At the the study of a defect in HSE06 (with r2SCAN's lattice and size correction) level, the Al_i defect in monoclinic WO3 (tungsten trioxide) [P2_1/c] shows a deepest defect level from the nearest band edge (HSE06) of 0.48 eV.
According to the study of a defect in HSE06 (with r2SCAN's lattice and size correction), the Al_Zn defect in monoclinic ZnMoO4 (zinc molybdate) [P2/c] has a deepest defect level from the nearest band edge (HSE06) of 0.37 eV and a HSE06 aluminum donor ionization energy of 0.37 eV.
According to the study of a defect in HSE06 (with r2SCAN's lattice and size correction), F on O's site in Sc2MoO6 [P42/mnm] has a deepest defect level from the nearest band edge (HSE06) of 0.47 eV and a HSE06 donor transition level of the dopant below the conduction-band minimum of 0.47 eV.
At the a hydrogen-like model (on r2SCAN's band mass) level, the La_Zn defect in tetragonal Zn2SnGeAs4 [I-4] (remark: a hydrogen-like estimate) shows a deepest defect level from the nearest band edge (HSE06) of 0.00 eV and a HSE06 lanthanum donor ionization energy of 0.00 eV.
According to the study of a defect in HSE06 (with r2SCAN+rVV10's lattice and size correction), interstitial Mg in V2O5 [Pnma] has a deepest defect level from the nearest band edge (HSE06) of 1.21 eV.
At the the study of a defect in HSE06 (with r2SCAN's lattice and size correction) level, the H_i defect in scheelite-type yttrium orthovanadate shows a deepest defect level from the nearest band edge (HSE06) of 1.86 eV, an EC − ED of interstitial hydrogen (HSE06) of 1.86 eV and a H⁺ interstitial formation energy at the valence band edge with respect to gas-phase H2 (HSE06 hybrid functional) of -1.93 eV.
At the the study of a defect in HSE06 (with r2SCAN+rVV10's lattice and size correction) level, the Sc_i defect in orthorhombic Sc2Te3 (scandium(III) telluride) [Fddd] shows a deepest defect level from the nearest band edge (HSE06) of 0.09 eV.
According to a hydrogen-like model (on r2SCAN's band mass), Ta on Sn's site in rutile SnO2 [P42/mnm] (remark: a hydrogen-like estimate) has a deepest defect level from the nearest band edge (HSE06) of 0.02 eV and a HSE06 tantalum donor ionization energy of 0.02 eV.
According to the study of a defect in HSE06 (in r2SCAN's lattice), the Cu_i defect in hexagonal InAlO3 [P6_3/mmc] has a deepest defect level from the nearest band edge (HSE06) of 1.33 eV.
According to a hydrogen-like model (on r2SCAN's band mass), the P_Ge defect in orthorhombic BaGe2O5 (barium digermanate) [Cmce] (remark: a hydrogen-like estimate) has a deepest defect level from the nearest band edge (HSE06) of 0.02 eV and a HSE06 phosphorus donor ionization energy of 0.02 eV.
According to a hydrogen-like model (on r2SCAN+rVV10's band mass), the Br_S defect in B2 barium sulfide (remark: a hydrogen-like estimate) has a deepest defect level from the nearest band edge (HSE06) of 0.01 eV and a HSE06 bromine donor ionization energy of 0.01 eV.
At the a hydrogen-like model (on r2SCAN's band mass) level, the Si_Sc defect in rhombohedral YScN2 [R-3m] (remark: a hydrogen-like estimate) shows a deepest defect level from the nearest band edge (HSE06) of 0.00 eV and a HSE06 silicon donor ionization energy of 0.00 eV.
At the the study of a defect in HSE06 (with r2SCAN's lattice and size correction) level, the Li_Mo defect in rocksaline MgMoN2 shows a deepest defect level from the nearest band edge (HSE06) of 0.55 eV.
At the a hydrogen-like model (on r2SCAN+rVV10's band mass) level, In on Cd's site in Cd3O2Cl2 [P21/c] (remark: a hydrogen-like estimate) shows a deepest defect level from the nearest band edge (HSE06) of 0.02 eV and a HSE06 donor transition level of the dopant below the conduction-band minimum of 0.02 eV.
At the the study of a defect in HSE06 (in r2SCAN+rVV10's lattice) level, the Y_Sr defect in monoclinic Sr3La(CN2)2F5 [Cm] shows a deepest defect level from the nearest band edge (HSE06) of 1.06 eV and a HSE06 donor transition level of the dopant below the conduction-band minimum of 1.06 eV.
At the the study of a defect in HSE06 (in r2SCAN's lattice) level, Bi on Mg's site in MgCd7O8 [P3m1] shows a deepest defect level from the nearest band edge (HSE06) of 0.39 eV.
At the a hydrogen-like model (on r2SCAN's band mass) level, the Sc_Mg defect in clinopyroxene magnesium metagermanate (remark: a hydrogen-like estimate) shows a deepest defect level from the nearest band edge (HSE06) of 0.08 eV and a HSE06 donor transition level of the dopant below the conduction-band minimum of 0.08 eV.
At the a hydrogen-like model (on r2SCAN+rVV10's band mass) level, the Ga_Cd defect in orthorhombic Cd3Zn2TeSe4 [Imm2] (remark: a hydrogen-like estimate) shows a deepest defect level from the nearest band edge (HSE06) of 0.01 eV and a HSE06 gallium donor ionization energy of 0.01 eV.
At the the study of a defect in HSE06 (with r2SCAN+rVV10's lattice and size correction) level, interstitial H in PdSeO3 [C2/m] shows a deepest defect level from the nearest band edge (HSE06) of 0.68 eV, an EC − ED of interstitial hydrogen (HSE06) of 0.68 eV and a H⁺ interstitial formation energy at the valence band edge with respect to gas-phase H2 (HSE06 hybrid functional) of -0.53 eV.
At the the study of a defect in HSE06 (with r2SCAN+rVV10's lattice and size correction) level, interstitial Hf in ZrMo2O8 [C2/m] shows a deepest defect level from the nearest band edge (HSE06) of 1.49 eV.